## monoclinic Tl3AcSb2Te6 in #12
r²SCAN+rVV10 results
energy above the ground-state hull: 34 meV atom⁻¹
energy of cohesion: 3.21 eV per atom
ρ_calc: 7.20 g/cc
formation energy with SOC: -0.547 eV per atom

## Y2IrPdGa4 in Amm2
r²SCAN results
rigidity modulus: 49.2 GPa
Young's modulus of elasticity: 129 GPa
lateral contraction ratio ν: 0.31
ρ_calc: 8.59 g/cc
K: 107 GPa
universal elastic anisotropy (A_U): 0.83

## tetragonal NiAu2Zn5 in #139
r²SCAN results
volume: 14 A^3/atom

## Lu2MnSe4 in Fd-3m
r²SCAN+rVV10 results
E_form: -1.8 eV per atom